Computed values

gas-phase dissociative electron attachment e⁻ + SiMe2(tBu) → SiMe(tBu)⁻ + CH3 by CCSD(T)//ωB97X-D3(BJ) (remark: not checked against measurements) -> thermochemical threshold at 0 K 2.04 eV
Ta single atom + V_Se(top) in free-standing 1H-MoSe2 monolayer, where it lands from above by r2SCAN+rVV10 (remark: this method missed its lab check) -> z − z_mid, with z_mid the mid-plane of the sheet 1.84 Å
acetic acid adsorbed on Si(100)-(2×1), with one NH2 and one H on each dimer, and every NH2 on the same side of the row, coverage 0.85 per nm², reacted: 1 of its O on 1 Si, 1 of its C on 1 Si, inserted into a surface bond, and in the surface 1 Si-Si bond opened by ωB97M-V//r2SCAN+rVV10 (remark: not checked against measurements; other products may be lower) -> E_ads for reactive adsorption from the gas phase (negative if exothermic) -1.17 eV
gas-phase reaction Si(NHMe)4 → SiH(NHMe)3 + HN=CH2 by CCSD(T)//PBE0-D3(BJ) (remark: not checked against measurements) -> enthalpy of activation, ΔH‡, at T = 298 K for one step 331.6 kJ mol⁻¹